Q: What does DFT (r2SCAN) give for Sn3Au4Ba2Ge (P-4m2)?
A: The ρ × λ (worst axis) is 43.2 ×10⁻¹⁶ Ω m².

Task: estimate the DFT (r2SCAN) result for Ru11Mn4V9 (Cmmm).
Answer: ΔE_f -0.33 eV atom⁻¹

Q: What does hybrid DFT (HSE06) give for InPdCa2O6 (P2_1/c)?
A: The largest magnitude of the magnetisation integrated over one Pd-centred atomic sphere is 0.32 μ_B and the largest magnitude of the magnetisation integrated over one O-centred atomic sphere is 0.17 μ_B.

Task: estimate the r²SCAN+rVV10 result for the 193Ir Mössbauer spectrum of IrBa2S (P2_1/m).
Answer: Ir Mössbauer isomer shift with respect to iridium metal 2.48 mm/s

Task: estimate the r²SCAN+U shifted to the HSE06 gap result for VZnBaF7 (P2_1/c).
Answer: n (E ∥ b, λ = 589 nm) 1.55, RI at 589 nm (vibration direction 21° from a) 1.56 and n at 589 nm along the indicatrix axis 24° from the crystallographic c axis 1.57

Task: estimate the r²SCAN+rVV10 result for Pd3Ta3Te14 (P2_1/m).
Answer: Pd 4d PDOS per atom integrated over occupied states 9.2, occupied Pd 4d band center relative to the Fermi level -3.82 eV, Ta 5d PDOS per atom integrated over occupied states 4.0, occupied Ta 5d band center relative to the Fermi level -2.96 eV, Te 5s PDOS per atom integrated over occupied states 1.8 and occupied Te 5s band center relative to the Fermi level -11.53 eV

Q: What does DFT (r2SCAN) give for Zn2Ca3P4 (C2/m)?
A: The Zn 3d PDOS per atom integrated over occupied states is 10, the occupied Zn 3d band center relative to the Fermi level is -7.69 eV, the P 3p PDOS per atom integrated over occupied states is 4.6 and the occupied P 3p band center relative to the Fermi level is -3.01 eV.

Q: What does DFT (r2SCAN) give for ZnPtHf2 (P4/mmm)?
A: The average QTAIM atomic volume of Hf is 14.7 Å^3, the average QTAIM atomic volume of Pt is 24.0 Å^3 and the average QTAIM atomic volume of Zn is 18.3 Å^3.

Q: What does DFT (r2SCAN) give for manganese antimonide (Pmma)?
A: The logarithmic volume derivative of the magnetic moment is 0.56 and the bulk modulus is 43.6 GPa.

Task: estimate the hybrid DFT (HSE06) result for C9H6FeO8 (P-1).
Answer: calculated electronic band gap 3.66 eV

Task: estimate the DFT (r2SCAN) result for ZrSbP3O12 (R3c).
Answer: P 3p PDOS per atom integrated over occupied states 1.0, occupied P 3p band centre relative to the VBM -5.15 eV, O 2p PDOS per atom integrated over occupied states 5.0 and occupied O 2p band centre relative to the VBM -2.82 eV

Q: What does DFT (r2SCAN) give for Ru3CrV2 (Cmmm)?
A: The CIELAB lightness L* is 83, the color coordinate a* is -1, the color parameter b* is -1 and the C* is 1.

Q: What does DFT (r2SCAN) give for Co2FeY2 (Immm)?
A: The mean net atomic charge of Y from Bader analysis is 1.48 e, the mean net atomic charge of Fe from Bader analysis is -0.59 e and the mean net atomic charge of Co from Bader analysis is -1.18 e.

Q: What does r²SCAN+rVV10 give for K3LuAs2 (Ibam)?
A: The magnitude of the As quadrupole coupling constant is 37.0 MHz and the highest As NQR frequency is 18.5 MHz.

Task: estimate the DFT (r2SCAN) result for AcPd4H6 (P1).
Answer: average QTAIM atomic volume of Ac 24.2 Å^3, average QTAIM atomic volume of Pd 18.2 Å^3 and average QTAIM atomic volume of H 4.5 Å^3

Q: What does r²SCAN+rVV10 give for PaHCl2 (P6_3/mmc)?
A: The magnetic polarization J is 0.28 T and the spin polarization at E_F is 100 %.

Task: estimate the DFT (r2SCAN) result for SnPdTb (Pnma).
Answer: CIELAB lightness L* 71, color coordinate a* 4, color parameter b* 5 and C* 7

Task: estimate the DFT (r2SCAN) result for Au5Ag3Sr4 (Pm).
Answer: bare plasma frequency ω_pl 4.11 eV, Fermi velocity v_F (rms) 7.34 ×10⁵ m/s, ρ·λ 22.1 ×10⁻¹⁶ Ω m², ω_p,min 3.65 eV, highest plasma frequency ω_p in any direction 4.70 eV and ρ_0λ along the best axis 17.4 ×10⁻¹⁶ Ω m²

Q: What does DFT (r2SCAN) give for NpCe2BaN5 (Immm)?
A: The average QTAIM atomic volume of Ba is 25.2 Å^3, the average QTAIM atomic volume of Ce is 18.1 Å^3, the average QTAIM atomic volume of Np is 14.3 Å^3 and the average QTAIM atomic volume of N is 15.0 Å^3.

Task: estimate the hybrid DFT (HSE06) result for HgAgSI (P2_12_12_1).
Answer: calculated smallest direct gap 2.47 eV, calculated E_gap with SO coupling 2.37 eV and calculated smallest same-k valence-to-conduction gap with SOC 2.37 eV

Task: estimate the DFT (r2SCAN) result for Au3Cu4Pd (Pmma).
Answer: Pd 4d projected DOS at the Fermi level (states/eV per Pd atom) 0.23, Cu 3d projected DOS at the Fermi level (states/eV per Cu atom) 0.11 and Au 5d projected DOS at the Fermi level (states/eV per Au atom) 0.067

Q: What does DFT (r2SCAN) give for Ni8ZrYB2 (P6/mmm)?
A: The reflectance at 450 nm is 63 %, the reflectance at 550 nm is 62 %, the reflectance at 633 nm is 62 % and the reflectance at 650 nm is 62 %.

Task: estimate the r²SCAN+rVV10 result for Cs3PdCl6 (P21/c).
Answer: mean net atomic charge of Cs from Bader analysis 0.87 e, mean net atomic charge of Pd from Bader analysis 0.98 e and mean net atomic charge of Cl from Bader analysis -0.60 e

Task: estimate the DFT (r2SCAN) result for Pd3Se2S (P42/mbc).
Answer: selenium electric field gradient (V_zz) 6.05 ×10²¹ V/m², asymmetry parameter η of the Se EFG tensor 0.57, sulfur electric field gradient (V_zz) -2.91 ×10²¹ V/m², asymmetry parameter η of the S EFG tensor 0.24, magnitude of the S quadrupole coupling constant 4.88 MHz and highest S NQR frequency 2.47 MHz